First-principles data

zincblende Si$_{0.5}$Ge$_{0.5}$ (space group F$\bar{4}$3m), vacancy–vacancy complex ($\mathrm{V_{Si}}$–$\mathrm{V_{Ge}}$), an ordered alloy, in its lowest form at each charge / DFT-HSE06 (remark: the spin is unsure; not checked against measurements) / change in defect formation energy at -1.5% volumetric strain under hydrostatic deformation, charge state -1, Fermi level at the VBM: -299 meV / change in defect formation energy at +1.5% volumetric strain under hydrostatic deformation, charge state -1, Fermi level at the VBM: 257 meV / change in defect formation energy at +2% biaxial strain in the (001) plane, most favorable orientation, charge state -1, Fermi level at the VBM: -29 meV / E$_{form}$(ε = +1%) − E$_{form}$(ε = 0), uniaxial σ ∥ [110], q = -1, E$_F$ = E$_V$, lowest-energy orientation: -28 meV
Al/Co-terminated CoAl(110) with adsorbed PO / RPBE//rev-vdW-DF2 (remark: the same calculation in rev-vdW-DF2 missed its lab check) / energy of formation from H$_2$O(g), PH$_3$(g) and H$_2$(g): -1.30 eV
model SiOCH: methylated a-SiO$_2$, 2.8 Si-CH$_3$ nm⁻², 1.4 OH nm⁻², isopropoxodimethylaluminium adsorbed, 1.45 nm² cell / transition-state theory on HSE06-D3(BJ)//r2SCAN+rVV10 (remark: not checked against measurements; one patch of a glass that a learned potential made; the slab may have a lower form) / Arrhenius activation energy for molecular desorption (250 °C): 1.36 eV / log10 of the first-order rate constant for molecular desorption in s⁻¹ at 150 °C: 5.8 / log10 of the first-order rate constant for molecular desorption in s⁻¹ at 250 °C: 8.9 / log10 of the first-order rate constant for molecular desorption in s⁻¹ at 350 °C: 11.0 / log10 of the first-order rate constant for molecular desorption in s⁻¹ at 450 °C: 12.5
isolated neutral Co–Hf atom pair, lowest electronic state found, relative to the separate atoms / scalar-relativistic ωB97M-V (remark: not checked against measurements; lacks spin-orbit coupling, which matters here) / interatomic potential energy U(r) at r = 1 Å: 123.2 eV / interatomic potential energy U(r) at r = 1.1 Å: 71.85 eV / interatomic potential energy U(r) at r = 1.2 Å: 41.35 eV / interatomic potential energy U(r) at r = 1.3 Å: 22.97 eV / interatomic potential energy U(r) at r = 1.4 Å: 12.12 eV / interatomic potential energy U(r) at r = 1.5 Å: 5.870 eV